First-principles data

Within DFT-HSE06, near-interface oxygen vacancy in a-HfO₂/a-In₂O₃ (z = 3.7 Å into a-In₂O₃ (z = 0 at interface 1), bonding neighbors: 3 In) (remark: one site in one model; shallow levels aren't counted; a lower structure may be missing) is found to have a Fermi-level-independent charge state in the band gap of amorphous In₂O₃ of 2 e.